Computed values

Calculations on LiScIn4S8 (space group R3m) with r2SCAN shifted to the HSE06 gap yield a computed onset above band gap of 0.43 eV, an onset of direct absorption at 10 per μm of 3.18 eV, a direct absorption at 589 nm of 0.65 per μm and an efficiency of an ideal solar cell 0.5 μm thick by direct absorption of 16.0 %.

Calculations on LiNi2AtO6 (space group R3) with r2SCAN+U shifted to the HSE06 gap yield a computed onset above band gap of 0.24 eV, an onset of direct absorption at 10 per μm of 2.33 eV, a direct absorption at 589 nm of 2.7 per μm and an efficiency of an ideal solar cell 0.5 μm thick by direct absorption of 22.4 %.

Calculations on Ru4O3F9 (space group P1) with r2SCAN shifted to the HSE06 gap yield a computed onset above band gap of 0.02 eV, an onset of direct absorption at 10 per μm of 1.57 eV, a direct absorption at 589 nm of 45 per μm and an efficiency of an ideal solar cell 0.5 μm thick by direct absorption of 32.9 %.

With r2SCAN+rVV10 shifted to the HSE06 gap, we obtain for CuMgBr4 (space group C2/m) a computed onset above band gap of 0.18 eV, an onset of direct absorption at 10 per μm of 1.84 eV and an efficiency of an ideal solar cell 0.5 μm thick by direct absorption of 26.0 %.

With r2SCAN+rVV10 shifted to the HSE06 gap, we obtain for PrTeI (space group Pmmn) (remark: 4f levels left out) a computed onset above band gap of 0.13 eV, an onset of direct absorption at 10 per μm of 2.87 eV, a direct absorption at 589 nm of 4.8 per μm and an efficiency of an ideal solar cell 0.5 μm thick by direct absorption of 25.9 %.

With r2SCAN+rVV10 shifted to the HSE06 gap, we obtain for C5H5BF3NO (space group P-1) a computed onset above band gap of 0.41 eV, an onset of direct absorption at 10 per μm of 3.86 eV, a direct absorption at 589 nm of 0.00 per μm and an efficiency of an ideal solar cell 0.5 μm thick by direct absorption of 0.2 %.

Calculations on CsMg3ZnP3 (space group Pmm2) with r2SCAN shifted to the HSE06 gap yield a computed onset above band gap of 0.19 eV, an onset of direct absorption at 10 per μm of 3.21 eV, a direct absorption at 589 nm of 0.00 per μm and an efficiency of an ideal solar cell 0.5 μm thick by direct absorption of 16.4 %.

With r2SCAN+rVV10 shifted to the HSE06 gap, we obtain for Tl2InI3 (space group Immm) a computed onset above band gap of 0.08 eV, an onset of direct absorption at 10 per μm of 2.97 eV, a direct absorption at 589 nm of 0.23 per μm and an efficiency of an ideal solar cell 0.5 μm thick by direct absorption of 17.8 %.

Calculations on Sr2PtRhO6 (space group C2/m) with r2SCAN shifted to the HSE06 gap yield a computed onset above band gap of 0.11 eV, an onset of direct absorption at 10 per μm of 1.87 eV, a direct absorption at 589 nm of 40 per μm and an efficiency of an ideal solar cell 0.5 μm thick by direct absorption of 30.3 %.

With r2SCAN shifted to the HSE06 gap, we obtain for LiGd2OsO6 (space group P21/c) a computed onset above band gap of 0.05 eV, an onset of direct absorption at 10 per μm of 2.88 eV, a direct absorption at 589 nm of 0.00 per μm and an efficiency of an ideal solar cell 0.5 μm thick by direct absorption of 8.5 %.

Calculations on BaAl4Te7 (space group Pc) with r2SCAN+rVV10 shifted to the HSE06 gap yield a computed onset above band gap of 0.32 eV, an onset of direct absorption at 10 per μm of 3.27 eV, a direct absorption at 589 nm of 0.00 per μm and an efficiency of an ideal solar cell 0.5 μm thick by direct absorption of 8.9 %.

With r2SCAN shifted to the HSE06 gap, we obtain for Cu3VO6 (space group Cmc21) a computed onset above band gap of 0.25 eV, an onset of direct absorption at 10 per μm of 2.59 eV, a direct absorption at 589 nm of 0.00 per μm and an efficiency of an ideal solar cell 0.5 μm thick by direct absorption of 11.6 %.

Calculations on PaUO4 (space group I4_1/amd) with r2SCAN+U shifted to the HSE06 gap yield a computed onset above band gap of 0.13 eV, an onset of direct absorption at 10 per μm of 0.70 eV and an efficiency of an ideal solar cell 0.5 μm thick by direct absorption of 12.9 %.

With r2SCAN shifted to the HSE06 gap + SOC, we obtain for CsSnBi (space group P6_3mc) a computed onset above band gap of 0.10 eV, an onset of direct absorption at 10 per μm of 1.20 eV, a direct absorption at 589 nm of 39 per μm and an efficiency of an ideal solar cell 0.5 μm thick by direct absorption of 0.6 %.

With r2SCAN shifted to the HSE06 gap, we obtain for SrRh2P2 (space group P3_221) a computed onset above band gap of 0.17 eV, an onset of direct absorption at 10 per μm of 0.69 eV, a direct absorption at 589 nm of 71 per μm and an efficiency of an ideal solar cell 0.5 μm thick by direct absorption of 10.1 %.

With r2SCAN shifted to the HSE06 gap, we obtain for Mg3ReN4 (space group Pmn2_1) a computed onset above band gap of 0.13 eV, an onset of direct absorption at 10 per μm of 1.11 eV, a direct absorption at 589 nm of 6.3 per μm and an efficiency of an ideal solar cell 0.5 μm thick by direct absorption of 27.1 %.

With r2SCAN shifted to the HSE06 gap, we obtain for Tb3NS3 (space group Pnma) (remark: 4f levels left out) a computed onset above band gap of 0.53 eV, an onset of direct absorption at 10 per μm of 3.45 eV, a direct absorption at 589 nm of 0.00 per μm and an efficiency of an ideal solar cell 0.5 μm thick by direct absorption of 7.3 %.

Calculations on Ag2HgMnCl6 (space group R3) with r2SCAN+U+rVV10 shifted to the HSE06 gap yield a computed onset above band gap of 0.32 eV, an onset of direct absorption at 10 per μm of 3.40 eV, a direct absorption at 589 nm of 0.00 per μm and an efficiency of an ideal solar cell 0.5 μm thick by direct absorption of 6.9 %.

With r2SCAN+U shifted to the HSE06 gap, we obtain for YCoFeO5 (space group P2_1/c) a computed onset above band gap of 0.21 eV, an onset of direct absorption at 10 per μm of 2.77 eV, a direct absorption at 589 nm of 0.71 per μm and an efficiency of an ideal solar cell 0.5 μm thick by direct absorption of 18.7 %.

Calculations on Fr2VSe2S (space group C2/m) with r2SCAN+rVV10 shifted to the HSE06 gap yield a computed onset above band gap of 0.11 eV, an onset of direct absorption at 10 per μm of 3.22 eV, a direct absorption at 589 nm of 0.00 per μm and an efficiency of an ideal solar cell 0.5 μm thick by direct absorption of 11.4 %.

With r2SCAN+rVV10 shifted to the HSE06 gap, we obtain for RuHCl6 (space group C2/m) a computed onset above band gap of 0.22 eV, an onset of direct absorption at 10 per μm of 1.87 eV, a direct absorption at 589 nm of 21 per μm and an efficiency of an ideal solar cell 0.5 μm thick by direct absorption of 24.6 %.

With r2SCAN+rVV10 shifted to the HSE06 gap, we obtain for indium sesquiselenide (space group I4_1/amd) a computed onset above band gap of 0.53 eV, an onset of direct absorption at 10 per μm of 2.44 eV, a direct absorption at 589 nm of 6.2 per μm and an efficiency of an ideal solar cell 0.5 μm thick by direct absorption of 20.9 %.

Calculations on Rb3ScAs2 (space group Ibam) with r2SCAN+rVV10 shifted to the HSE06 gap yield a computed onset above band gap of 0.76 eV, an onset of direct absorption at 10 per μm of 2.38 eV, a direct absorption at 589 nm of 3.0 per μm and an efficiency of an ideal solar cell 0.5 μm thick by direct absorption of 12.6 %.

Calculations on Rb3YNp2S6 (space group C2/m) with r2SCAN+rVV10 shifted to the HSE06 gap yield a computed onset above band gap of 0.27 eV, an onset of direct absorption at 10 per μm of 2.14 eV, a direct absorption at 589 nm of 9.6 per μm and an efficiency of an ideal solar cell 0.5 μm thick by direct absorption of 22.1 %.